Relaxed structures from a DFT study of the reaction NH2N(CH3)2(g) → NH2* + N(CH3)2* (dissociative adsorption; NH2 goes to the N atom and N(CH3)2 to the Al atom) at two top atoms that face each other across a trough (bare Al and bare N) on clean AlN(10-10)

They can include metastable forms, forms that only their symmetry keeps from distorting, and reference structures, such as a clean host or a free molecule. Many lattices were held, and may come from another functional. Learned potentials proposed many of the starting structures, and made any amorphous part.

A slab (48 Al, 2 C, 24 H and 50 N atoms), relaxed in r2SCAN+rVV10 with the first 48 atoms held:
124
Lattice="12.4152 0 0 0 9.9456 0 0 0 25" pbc="T T F"
H 0 4.48 6
H 3.104 4.48 6
H 6.208 4.48 6
H 9.311 4.48 6
H 0 9.453 6
H 3.104 9.453 6
H 6.208 9.453 6
H 9.311 9.453 6
H 0 2.213 6.542
H 3.104 2.213 6.542
H 6.208 2.213 6.542
H 9.311 2.213 6.542
H 0 7.186 6.542
H 3.104 7.186 6.542
H 6.208 7.186 6.542
H 9.311 7.186 6.542
Al 0 0 7.501
Al 3.104 0 7.501
Al 6.208 0 7.501
Al 9.311 0 7.501
N 0 1.898 7.501
N 3.104 1.898 7.501
N 6.208 1.898 7.501
N 9.311 1.898 7.501
Al 0 4.973 7.501
Al 3.104 4.973 7.501
Al 6.208 4.973 7.501
Al 9.311 4.973 7.501
N 0 6.871 7.501
N 3.104 6.871 7.501
N 6.208 6.871 7.501
N 9.311 6.871 7.501
Al 1.552 2.486 8.397
Al 4.656 2.486 8.397
Al 7.76 2.486 8.397
Al 10.863 2.486 8.397
N 1.552 4.385 8.397
N 4.656 4.385 8.397
N 7.76 4.385 8.397
N 10.863 4.385 8.397
Al 1.552 7.459 8.397
Al 4.656 7.459 8.397
Al 7.76 7.459 8.397
Al 10.863 7.459 8.397
N 1.552 9.357 8.397
N 4.656 9.357 8.397
N 7.76 9.357 8.397
N 10.863 9.357 8.397
N 1.559 1.876 10.189
N 4.653 1.873 10.168
N 7.759 1.872 10.168
N 10.853 1.877 10.191
Al 1.555 4.93 10.2
Al 4.652 4.931 10.192
Al 7.763 4.931 10.193
Al 10.862 4.93 10.198
N 1.553 6.846 10.177
N 4.649 6.842 10.169
N 7.767 6.842 10.17
N 10.866 6.845 10.175
Al 1.556 9.913 10.202
Al 4.653 9.917 10.188
Al 7.762 9.915 10.188
Al 10.863 9.914 10.2
Al 6.207 2.485 11.045
Al 12.414 2.478 11.049
Al 6.207 7.436 11.02
Al 0.001 7.451 11.04
Al 3.105 7.451 11.04
Al 9.315 7.453 11.035
Al 3.124 2.476 11.074
Al 9.285 2.473 11.079
N 0 4.363 11.092
N 3.106 4.363 11.094
N 6.206 4.372 11.067
N 9.313 4.358 11.086
N 0.001 9.338 11.096
N 3.112 9.339 11.103
N 6.206 9.317 11.059
N 9.309 9.341 11.095
N 6.201 1.848 12.802
N 6.203 6.823 12.847
N 3.128 1.858 12.922
N 9.269 1.857 12.937
N 12.411 1.853 12.889
Al 6.206 4.914 12.926
Al 9.296 4.909 12.949
N 0.002 6.824 12.874
N 3.11 6.827 12.874
N 9.316 6.819 12.862
Al 6.219 9.903 12.876
Al -0.001 4.922 12.961
Al 3.127 4.914 12.963
Al 0 9.898 12.971
Al 3.112 9.908 12.971
Al 9.305 9.905 12.966
Al 1.559 2.599 13.515
Al 10.846 2.595 13.518
Al 7.757 7.548 13.481
Al 1.556 7.562 13.51
Al 4.666 7.563 13.499
Al 10.861 7.563 13.505
Al 4.705 2.561 13.665
Al 7.675 2.563 13.673
N 10.858 4.347 13.736
N 1.557 4.35 13.732
N 4.673 4.352 13.74
N 7.749 4.353 13.714
N 1.559 9.312 13.742
N 7.741 9.299 13.722
N 10.858 9.312 13.743
N 4.687 9.322 13.761
H 5.342 0.677 15.096
N 5.39 1.686 15.398
N 6.784 2.11 15.629
H 7.561 0.167 15.808
H 6.08 4.077 15.856
H 4.895 1.763 16.29
C 7.498 1.078 16.411
C 6.706 3.371 16.402
H 7.711 3.784 16.484
H 8.508 1.45 16.601
H 6.993 0.912 17.37
H 6.296 3.159 17.4

A slab (48 Al, 2 C, 24 H and 50 N atoms), relaxed in r2SCAN+rVV10 with the first 48 atoms held:
124
Lattice="12.4152 0 0 0 9.9456 0 0 0 25" pbc="T T F"
H 0 4.48 6
H 3.104 4.48 6
H 6.208 4.48 6
H 9.311 4.48 6
H 0 9.453 6
H 3.104 9.453 6
H 6.208 9.453 6
H 9.311 9.453 6
H 0 2.213 6.542
H 3.104 2.213 6.542
H 6.208 2.213 6.542
H 9.311 2.213 6.542
H 0 7.186 6.542
H 3.104 7.186 6.542
H 6.208 7.186 6.542
H 9.311 7.186 6.542
Al 0 0 7.501
Al 3.104 0 7.501
Al 6.208 0 7.501
Al 9.311 0 7.501
N 0 1.898 7.501
N 3.104 1.898 7.501
N 6.208 1.898 7.501
N 9.311 1.898 7.501
Al 0 4.973 7.501
Al 3.104 4.973 7.501
Al 6.208 4.973 7.501
Al 9.311 4.973 7.501
N 0 6.871 7.501
N 3.104 6.871 7.501
N 6.208 6.871 7.501
N 9.311 6.871 7.501
Al 1.552 2.486 8.397
Al 4.656 2.486 8.397
Al 7.76 2.486 8.397
Al 10.863 2.486 8.397
N 1.552 4.385 8.397
N 4.656 4.385 8.397
N 7.76 4.385 8.397
N 10.863 4.385 8.397
Al 1.552 7.459 8.397
Al 4.656 7.459 8.397
Al 7.76 7.459 8.397
Al 10.863 7.459 8.397
N 1.552 9.357 8.397
N 4.656 9.357 8.397
N 7.76 9.357 8.397
N 10.863 9.357 8.397
N 1.564 1.873 10.19
N 4.654 1.869 10.172
N 7.747 1.873 10.187
N 10.863 1.873 10.181
Al 1.548 4.931 10.185
Al 4.658 4.931 10.191
Al 7.76 4.932 10.187
Al 10.862 4.932 10.193
N 1.547 6.846 10.162
N 7.76 6.85 10.168
N 10.865 6.842 10.17
N 4.657 6.851 10.176
Al 1.555 9.916 10.199
Al 4.664 9.922 10.198
Al 7.753 9.916 10.207
Al 10.865 9.909 10.196
Al 0.005 2.48 11.046
Al 9.301 2.476 11.047
Al 9.316 7.449 11.031
Al 12.413 7.446 11.036
Al 3.096 7.465 11.016
Al 6.212 7.484 11.031
Al 3.132 2.461 11.087
Al 6.182 2.458 11.089
N 3.098 4.344 11.055
N 6.212 4.344 11.057
N 9.311 4.361 11.08
N 12.414 4.365 11.081
N 0.005 9.332 11.09
N 3.118 9.349 11.113
N 9.313 9.334 11.084
N 6.196 9.365 11.13
N 3.02 6.817 12.789
N 6.278 6.807 12.805
N 0.002 1.846 12.879
N 9.298 1.845 12.885
N 3.17 1.873 12.943
N 6.134 1.894 12.936
Al 3.041 4.927 12.869
Al 6.262 4.921 12.874
Al 9.317 4.91 12.949
N 9.334 6.808 12.856
N 12.408 6.82 12.87
Al 12.409 4.915 12.951
Al 3.084 9.902 12.959
Al 6.195 9.92 13.047
Al 9.314 9.893 12.951
Al 12.409 9.9 12.959
Al 1.569 2.57 13.524
Al 7.732 2.578 13.538
Al 10.859 2.582 13.517
Al 4.645 7.117 13.535
Al 1.532 7.582 13.496
Al 7.79 7.553 13.475
Al 10.864 7.563 13.511
N 1.544 4.325 13.708
N 7.765 4.334 13.717
N 10.864 4.331 13.726
N 4.648 4.622 13.663
N 1.547 9.329 13.748
N 7.774 9.29 13.719
N 10.862 9.311 13.728
N 4.599 9.015 13.765
Al 4.652 2.747 13.869
N 5.238 9.743 14.898
H 4.613 0.483 15.361
H 5.649 9.105 15.57
N 4.616 2.339 15.683
H 6.622 1.705 15.843
H 2.666 3.105 15.978
C 5.903 2.361 16.361
H 6.345 3.371 16.429
C 3.648 3.086 16.468
H 3.935 4.144 16.611
H 5.822 1.972 17.388
H 3.514 2.636 17.463

A slab (48 Al, 2 C, 24 H and 50 N atoms), relaxed in r2SCAN+rVV10 with the first 48 atoms held:
124
Lattice="12.4152 0 0 0 9.9456 0 0 0 25" pbc="T T F"
H 0 4.48 6
H 3.104 4.48 6
H 6.208 4.48 6
H 9.311 4.48 6
H 0 9.453 6
H 3.104 9.453 6
H 6.208 9.453 6
H 9.311 9.453 6
H 0 2.213 6.542
H 3.104 2.213 6.542
H 6.208 2.213 6.542
H 9.311 2.213 6.542
H 0 7.186 6.542
H 3.104 7.186 6.542
H 6.208 7.186 6.542
H 9.311 7.186 6.542
Al 0 0 7.501
Al 3.104 0 7.501
Al 6.208 0 7.501
Al 9.311 0 7.501
N 0 1.898 7.501
N 3.104 1.898 7.501
N 6.208 1.898 7.501
N 9.311 1.898 7.501
Al 0 4.973 7.501
Al 3.104 4.973 7.501
Al 6.208 4.973 7.501
Al 9.311 4.973 7.501
N 0 6.871 7.501
N 3.104 6.871 7.501
N 6.208 6.871 7.501
N 9.311 6.871 7.501
Al 1.552 2.486 8.397
Al 4.656 2.486 8.397
Al 7.76 2.486 8.397
Al 10.863 2.486 8.397
N 1.552 4.385 8.397
N 4.656 4.385 8.397
N 7.76 4.385 8.397
N 10.863 4.385 8.397
Al 1.552 7.459 8.397
Al 4.656 7.459 8.397
Al 7.76 7.459 8.397
Al 10.863 7.459 8.397
N 1.552 9.357 8.397
N 4.656 9.357 8.397
N 7.76 9.357 8.397
N 10.863 9.357 8.397
N 1.563 1.876 10.192
N 4.656 1.871 10.168
N 7.762 1.873 10.167
N 10.857 1.876 10.189
Al 1.554 4.93 10.198
Al 4.652 4.931 10.192
Al 7.763 4.931 10.192
Al 10.861 4.931 10.199
N 1.549 6.845 10.176
N 4.648 6.842 10.171
N 7.766 6.842 10.17
N 10.863 6.846 10.177
Al 1.552 9.914 10.2
Al 4.653 9.915 10.187
Al 7.762 9.917 10.187
Al 10.86 9.913 10.202
Al 0.003 2.478 11.048
Al 6.208 2.486 11.044
Al 6.208 7.435 11.02
Al -0.001 7.453 11.04
Al 3.1 7.453 11.036
Al 9.311 7.451 11.04
Al 3.131 2.474 11.079
Al 9.291 2.477 11.072
N -0.001 4.364 11.091
N 3.103 4.359 11.086
N 6.209 4.372 11.066
N 9.31 4.364 11.092
N 3.106 9.341 11.095
N 6.21 9.317 11.058
N 9.303 9.338 11.102
N 12.414 9.338 11.096
N 6.216 1.847 12.799
N 6.211 6.823 12.848
N 0.006 1.853 12.889
N 3.147 1.857 12.938
N 9.29 1.858 12.916
Al 3.121 4.909 12.95
Al 6.209 4.913 12.925
N 3.1 6.819 12.864
N 9.306 6.829 12.874
N 12.413 6.825 12.875
Al 6.196 9.903 12.875
Al 0 4.924 12.959
Al 9.289 4.916 12.961
Al -0.001 9.898 12.97
Al 3.11 9.905 12.967
Al 9.304 9.909 12.968
Al 1.57 2.596 13.518
Al 10.857 2.6 13.511
Al 4.659 7.549 13.483
Al 1.554 7.562 13.505
Al 7.749 7.564 13.498
Al 10.86 7.565 13.509
Al 4.743 2.559 13.673
Al 7.715 2.563 13.657
N 1.556 4.348 13.731
N 4.667 4.35 13.716
N 7.743 4.353 13.736
N 10.857 4.351 13.732
N 1.557 9.311 13.742
N 4.675 9.3 13.722
N 10.855 9.314 13.744
N 7.729 9.323 13.76
H 7.106 0.673 15.079
N 7.053 1.683 15.385
N 5.659 2.095 15.63
H 4.908 0.144 15.807
H 6.34 4.071 15.846
H 7.558 1.762 16.271
C 4.971 1.05 16.417
C 5.731 3.356 16.402
H 4.723 3.756 16.5
H 3.959 1.403 16.631
H 5.497 0.881 17.365
H 6.161 3.15 17.393

A slab (48 Al, 2 C, 24 H and 50 N atoms), relaxed in r2SCAN+rVV10 with the first 48 atoms held:
124
Lattice="12.4152 0 0 0 9.9456 0 0 0 25" pbc="T T F"
H 0 4.48 6
H 3.104 4.48 6
H 6.208 4.48 6
H 9.311 4.48 6
H 0 9.453 6
H 3.104 9.453 6
H 6.208 9.453 6
H 9.311 9.453 6
H 0 2.213 6.542
H 3.104 2.213 6.542
H 6.208 2.213 6.542
H 9.311 2.213 6.542
H 0 7.186 6.542
H 3.104 7.186 6.542
H 6.208 7.186 6.542
H 9.311 7.186 6.542
Al 0 0 7.501
Al 3.104 0 7.501
Al 6.208 0 7.501
Al 9.311 0 7.501
N 0 1.898 7.501
N 3.104 1.898 7.501
N 6.208 1.898 7.501
N 9.311 1.898 7.501
Al 0 4.973 7.501
Al 3.104 4.973 7.501
Al 6.208 4.973 7.501
Al 9.311 4.973 7.501
N 0 6.871 7.501
N 3.104 6.871 7.501
N 6.208 6.871 7.501
N 9.311 6.871 7.501
Al 1.552 2.486 8.397
Al 4.656 2.486 8.397
Al 7.76 2.486 8.397
Al 10.863 2.486 8.397
N 1.552 4.385 8.397
N 4.656 4.385 8.397
N 7.76 4.385 8.397
N 10.863 4.385 8.397
Al 1.552 7.459 8.397
Al 4.656 7.459 8.397
Al 7.76 7.459 8.397
Al 10.863 7.459 8.397
N 1.552 9.357 8.397
N 4.656 9.357 8.397
N 7.76 9.357 8.397
N 10.863 9.357 8.397
N 1.561 1.877 10.189
N 4.657 1.874 10.172
N 7.76 1.871 10.171
N 10.856 1.877 10.189
Al 1.552 4.931 10.197
Al 4.652 4.931 10.191
Al 7.762 4.931 10.192
Al 10.86 4.93 10.199
N 1.551 6.846 10.176
N 4.648 6.844 10.171
N 7.764 6.842 10.171
N 10.865 6.843 10.175
Al 1.555 9.913 10.201
Al 4.654 9.917 10.19
Al 7.761 9.914 10.191
Al 10.864 9.914 10.197
Al 0.001 2.479 11.046
Al 6.206 7.448 11.021
Al 0 7.451 11.039
Al 3.102 7.458 11.037
Al 9.314 7.451 11.035
Al 3.126 2.475 11.072
Al 6.21 2.476 11.054
Al 9.29 2.474 11.072
N 3.102 4.36 11.086
N 6.207 4.364 11.064
N 9.309 4.358 11.091
N 12.414 4.364 11.094
N 0.001 9.337 11.094
N 3.107 9.344 11.099
N 6.206 9.327 11.067
N 9.313 9.338 11.087
N 6.209 1.847 12.832
N 6.207 6.822 12.842
N 0.003 1.853 12.884
N 3.138 1.861 12.928
N 9.286 1.855 12.922
Al 3.11 4.925 12.943
Al 6.208 4.921 12.908
N -0.001 6.824 12.875
N 3.099 6.829 12.864
N 9.316 6.813 12.864
Al 6.209 9.903 12.91
Al 9.288 4.907 12.956
Al 12.411 4.923 12.962
Al 0.002 9.898 12.965
Al 3.117 9.906 12.977
Al 9.31 9.901 12.954
Al 1.564 2.597 13.515
Al 10.857 2.594 13.51
Al 1.552 7.569 13.506
Al 4.661 7.557 13.49
Al 7.757 7.553 13.474
Al 10.859 7.563 13.503
Al 7.71 2.542 13.675
Al 4.716 2.569 13.651
N 1.554 4.349 13.733
N 7.734 4.343 13.728
N 10.853 4.344 13.74
N 4.66 4.372 13.707
N 1.556 9.318 13.741
N 4.676 9.307 13.743
N 7.755 9.298 13.703
N 10.86 9.312 13.738
H 5.663 3.669 15.413
H 6.28 0.197 15.642
N 5.651 2.644 15.572
N 7.034 2.165 15.673
H 7.828 4.046 16.138
H 7.953 0.35 16.182
C 6.964 0.802 16.236
H 5.181 2.462 16.463
C 7.791 3.051 16.586
H 8.809 2.661 16.663
H 6.622 0.865 17.279
H 7.328 3.056 17.58
